First-principles data

free-standing (112) slab of tetragonal (P42/nmc) HfO2 with 8 cation layers, Miller indices refer to a 3.6 × 3.6 × 5.2 Å cell, 1 O per 36 Å² cell on each surface replaced by 2 F each by r2SCAN+rVV10 (remark: not checked against measurements; it may have no barrier to the lower form; only metastable) -> mean Bader charge of the cations in cation layer 1, counted inward from the surface and averaged over the two faces 2.67 e, mean Bader charge of the cations in cation layer 2, counted inward from the surface and averaged over the two faces 2.65 e, mean Bader charge of the cations in cation layer 3, counted inward from the surface and averaged over the two faces 2.68 e, mean Bader charge of the cations in cation layer 4, counted inward from the surface and averaged over the two faces 2.66 e
freestanding Hf0.5Zr0.5O2 membrane with (100) faces and 6 cation layers, derived from the centrosymmetric Pbcn polymorph, indexed on a 4.9 × 5.7 × 5.2 Å cell, Hf and Zr in alternate planes, in-plane lattice relaxed, with areas as cut, bare by r2SCAN+rVV10 (remark: not checked against measurements) -> mean Bader charge of the cations in cation layer 1, counted inward from the surface and averaged over the two faces 2.56 e, mean Bader charge of the cations in cation layer 2, counted inward from the surface and averaged over the two faces 2.68 e, mean Bader charge of the cations in cation layer 3, counted inward from the surface and averaged over the two faces 2.68 e
free-standing (100) slab of antipolar orthorhombic (Pbca) ZrO2 with 8 cation layers, indices based on a 10.1 × 5.3 × 5.1 Å unit cell, bare surfaces by r2SCAN+rVV10 (remark: not checked against measurements) -> mean Bader charge of the cations in cation layer 1, counted inward from the surface and averaged over the two faces 2.58 e, mean Bader charge of the cations in cation layer 2, counted inward from the surface and averaged over the two faces 2.67 e, mean Bader charge of the cations in cation layer 3, counted inward from the surface and averaged over the two faces 2.68 e, mean Bader charge of the cations in cation layer 4, counted inward from the surface and averaged over the two faces 2.68 e